{"formula": "RaPo", "sg": "Fm-3m", "case": "(001) surface, 14.6 Å film", "xc": "PBEsol", "calculated energy gap [eV]": 1.57}
{"formula": "TbPdIn", "sg": "P-62m", "xc": "HSE06", "calculated energy gap [eV]": 0.00}